Simulation summary

a single W adatom on Si(100)-(2×1), with one F on each dimer atom (including any reaction with the surface) was studied in HSE06+D3(BJ)//r2SCAN+rVV10 (remark: the same calculation in r2SCAN+rVV10 missed its lab check; it reacts with the surface, and a lower structure may well be missing), where its energy gain on adsorption of an isolated atom, E(slab) + E(free atom) − E(adatom/slab) equals 4.42 eV.